| Compound | Symmetry | Case | Theory | Remark | Result |
|---|---|---|---|---|---|
| cubic diamond (carbon) | - | Li substitutional, charge -2, spin 1/2, about C3v symmetry, nucleus: Li with 7 C at 1.70 to 2.40 Å, part of the defect, 1.86 Å from the atom with the most spin | r²SCAN on HSE06 geometries | - | contact hyperfine coupling to the lithium-7 nucleus 18.3 MHz; dipolar HFCC A_dip of ⁷Li (A∥ = A_iso + 2A_dip) 5.83 MHz; ⁷Li quadrupole coupling constant (QCC) -0.57 MHz; Voronoi spin population of the atom 0.081 electrons |
| beta-gallium(III) oxide | - | complex of a substitutional Li impurity at the Ga site and a H interstitial defect, charge +1, spin 1, on the Ga site with 4 O at a mean 1.84 Å, about Cs symmetry, nucleus: Li with 4 O at 1.84 to 1.96 Å and 1 H at 2.11 Å, part of the defect, 1.88 Å from the atom with the most spin | HSE06 | - | contact hyperfine coupling to the lithium-7 nucleus -3.57 MHz; dipolar HFCC A_dip of ⁷Li (A∥ = A_iso + 2A_dip) 1.54 MHz; ⁷Li quadrupole coupling constant (QCC) 0.18 MHz; Voronoi spin population of the atom -0.006 electrons; PAW-sphere s spin population of the atom -0.001 electrons; PAW-sphere p spin population of the atom -0.002 electrons |
| wurtzite AlN | P63mc | Li on Al's site next to Li on Al's site, charge -1, spin 1/2, about C1 symmetry, nucleus: Li with 4 N at 1.88 to 2.03 Å, part of the defect, 1.95 Å from the atom with the most spin | PBEsol on HSE06 geometries | the ground state is unsure | contact hyperfine coupling to the lithium-7 nucleus -1.81 MHz; dipolar HFCC A_dip of ⁷Li (A∥ = A_iso + 2A_dip) -2.32 MHz; ⁷Li quadrupole coupling constant (QCC) 0.37 MHz; Voronoi spin population of the atom 0.049 electrons |
| silicon (Si) | - | complex of a Zn substitutional and a Li interstitial defect, charge 0, spin 1/2, about C1 symmetry, nucleus: Li with 1 Zn at 2.38 Å and 9 Si at 2.49 to 2.84 Å, part of the defect, 2.68 Å from the atom with the most spin | DD-PBE0 on HSE06 geometries | probably depends on the cell's size | contact hyperfine coupling to the lithium-7 nucleus -1.27 MHz; dipolar HFCC A_dip of ⁷Li (A∥ = A_iso + 2A_dip) -0.40 MHz; ⁷Li quadrupole coupling constant (QCC) 0.06 MHz; Voronoi spin population of the atom 0.012 electrons |
| baddeleyite-type hafnia | - | complex of a substitutional Mg impurity at the Hf site and a Li interstitial defect, charge 0, spin 1/2, about C1 symmetry, nucleus: Li with 5 O at 1.85 to 2.18 Å, 1 Mg at 2.35 Å and 2 Hf at 2.74 to 2.78 Å, part of the defect, 2.18 Å from the atom with the most spin | HSE06 | this charge is never the stable one | contact hyperfine coupling to the lithium-7 nucleus -3.37 MHz; dipolar HFCC A_dip of ⁷Li (A∥ = A_iso + 2A_dip) 2.59 MHz; ⁷Li quadrupole coupling constant (QCC) 0.13 MHz; Voronoi spin population of the atom 0.002 electrons; PAW-sphere p spin population of the atom -0.001 electrons |
| wurtzite GaN | P63mc | Li on Ga's site next to S on N's site, charge +1, spin 1, about Cs symmetry, nucleus: Li with 3 N at 1.88 to 2.13 Å, 1 S at 2.29 Å and 1 Ga at 2.69 Å, part of the defect, 2.12 Å from the atom with the most spin | HSE06 | rough, as it's sensitive to the k-mesh | contact hyperfine coupling to the lithium-7 nucleus 9.96 MHz; dipolar HFCC A_dip of ⁷Li (A∥ = A_iso + 2A_dip) 2.08 MHz |